According to r2SCAN meta-GGA, a (10-10) slab of hexagonal CaLa4Si3O13 (#173) (O-terminated, with O and SiO beneath, from the bulk band edges) has an ionization energy of 7.03 eV.
At the r2SCAN meta-GGA level, the (111) surface of CuCdVO4 (Cmcm) (ending in half a plane of Cd over O, from the bulk band edges) shows an ionization energy of 5.03 eV.
According to r2SCAN+rVV10, the (010) surface of C12H6KN4O2S (P21/m) (ending in O over KC12N4H6S, from the bulk band edges) has an ionization energy of 4.89 eV.
At the HSE06 hybrid DFT level, a (11-1) slab of monoclinic ZnPdF5 (#15) (Zn-terminated, with 2 F beneath, from the bulk band edges) shows an ionization energy of 9.41 eV.
According to r2SCAN+rVV10, a (210) slab of rock-salt calcium monotelluride (#225) (CaTe-terminated, with CaTe beneath, from the bulk band edges) has an ionization energy of 4.80 eV.
According to r2SCAN meta-GGA, the (100) surface of Na2AgAs (Cmcm) (ending in Na over AgAs, from the bulk band edges) has an ionization energy of 2.80 eV.
According to r2SCAN+rVV10, a (001) slab of monoclinic CuAlTe2 (copper aluminium ditelluride) (#6) (Te-terminated, with CuAl beneath, from the bulk band edges) has an ionization energy of 4.56 eV.
At the HSE06 hybrid DFT level, a (11-2) slab of monoclinic Ba2Cd(BO3)2 (#12) (O-terminated, with O and Ba beneath, from the bulk band edges) shows an ionization energy of 5.84 eV.
According to r2SCAN meta-GGA, a (010) slab of orthorhombic ordered Ba0.25Sr0.75O (#65) (BaSrO2-terminated, with Sr2O2 beneath, from the bulk band edges) has an ionization energy of 3.23 eV.
At the r2SCAN+rVV10 level, a (110) slab of orthorhombic ordered Hg0.25Zn0.75Se (#31) (Se-terminated, with Zn and Se beneath, from the bulk band edges) shows an ionization energy of 5.75 eV.
At the r2SCAN meta-GGA level, the (001) surface of K2SrTa2O7 (I4/mmm) (ending in K over O, from the bulk band edges) shows an ionization energy of 4.17 eV.
At the HSE06 hybrid DFT level, a (100) slab of orthorhombic ordered GeTe0.8S0.2 (#44) (Ge5Te4S-terminated, with Ge5Te4S beneath, from the bulk band edges) shows an ionization energy of 4.51 eV.
At the r2SCAN meta-GGA level, the (110) surface of V2Te2O9 (Fdd2) (ending in O over O, O, Te, VO, TeO, VO3 and 2 O, from the bulk band edges) shows an ionization energy of 8.39 eV.
At the HSE06 hybrid DFT level, the (110) surface of Sr2TaMoO6 (I4/m) (ending in O over TaMoO2, from the bulk band edges) shows an ionization energy of 4.04 eV.
At the r2SCAN+rVV10 level, a (10-14) slab of rhombohedral TlBiTe2 (thallium bismuth ditelluride) (#166) (Te-terminated, with TlBi beneath, from the bulk band edges) shows an ionization energy of 4.68 eV.
According to HSE06 hybrid DFT, the (11-20) surface of Y2(CN2)3 (R-3c) (ending in CN4 over 2 C, from the bulk band edges) has an ionization energy of 7.57 eV.
At the HSE06 hybrid DFT level, a (010) slab of monoclinic Pb2Ti4O9F2 (#12) (Pb2Ti4O9F2-terminated, with Pb2Ti4O9F2 beneath, from the bulk band edges) shows an ionization energy of 6.78 eV.
At the r2SCAN meta-GGA level, the (101) surface of AgNb3O8 (Ibam) (ending in half a plane of O over 2 O, from the bulk band edges) shows an ionization energy of 6.96 eV.
At the HSE06 hybrid DFT level, the (111) surface of MgTiIrAl (F-43m) (ending in half a plane of Mg over Ti, from the bulk band edges) shows an ionization energy of 3.69 eV.
At the r2SCAN meta-GGA level, a (100) slab of orthorhombic perovskite barium metatitanate (TiO2-terminated, with BaO beneath, from the bulk band edges) shows an ionization energy of 6.73 eV.
According to r2SCAN+rVV10, a (110) slab of monoclinic C10H10Cl4MnN2 (#15) (HCl-terminated, with Mn beneath, from the bulk band edges) has an ionization energy of 6.06 eV.
According to r2SCAN+U, a (100) slab of goethite (iron(III) oxyhydroxide) (O-terminated, with H beneath, from the bulk band edges) has an ionization energy of 6.77 eV.
At the r2SCAN meta-GGA level, a (010) slab of triclinic La2W2O9 (terminated by 2 O, with La beneath, from the bulk band edges) shows an ionization energy of 6.86 eV.
At the HSE06 hybrid DFT level, a (001) slab of monoclinic Li4Sr3Si2N6 (#12) (terminated by half a plane of Sr, with 2 Li beneath, from the bulk band edges) shows an ionization energy of 2.39 eV.
According to r2SCAN meta-GGA, a (100) slab of orthorhombic NdPS (#62) (P-terminated, with NdS beneath, from the bulk band edges) (remark: 4f levels left out) has an ionization energy of 4.30 eV.
According to r2SCAN+U+rVV10, a (100) slab of triclinic Cr2XeF10 (#2) (F-terminated, with XeF beneath, from the bulk band edges) has an ionization energy of 7.91 eV.
At the HSE06 hybrid DFT level, a (110) slab of columbite cobalt(II) niobate (O-terminated, with O and CoNb beneath, from the bulk band edges) shows an ionization energy of 7.01 eV.
At the HSE06 hybrid DFT level, a (101) slab of tetragonal BaSr3Ti4O12 (#123) (terminated by O (out of TiO2), with Sr (out of SrO), O (out of TiO2), Sr (out of SrO), TiO2 and SrO beneath, from the bulk band edges) shows an ionization energy of 5.11 eV.
According to HSE06 hybrid DFT, a (112) slab of scheelite-type SrZnF4 (F-terminated, with 2 F beneath, from the bulk band edges) has an ionization energy of 10.20 eV.
At the HSE06 hybrid DFT level, the (001) surface of Cd2GeSiAs4 (I-4) (ending in half a plane of As over CdSi, from the bulk band edges) shows an ionization energy of 5.44 eV.
According to HSE06 hybrid DFT, a (010) slab of monoclinic Ca2ScRuO6 (#14) (O-terminated, with O and Ca beneath, from the bulk band edges) has an ionization energy of 6.88 eV.
At the HSE06 hybrid DFT level, a (112) slab of tetragonal ordered MgSe0.2S0.8 (#139) (terminated by half a plane of MgSe, with MgS beneath, from the bulk band edges) shows an ionization energy of 5.87 eV.